Computed values

1. diamond (carbon), substitutional S, q = +2, defect density 1×10²⁰ cm⁻³, without phonon-carrier scattering: HSE06 (partly with r2SCAN force constants) + T-matrix and Boltzmann transport (remark: the same calculation in r2SCAN missed its lab check on dopants that give free carriers; from a small supercell, whose images affect the defect strongly) κL at 200 K 2290 W m-1 K-1, κL at 400 K 800 W m-1 K-1, κL at 600 K 603 W m-1 K-1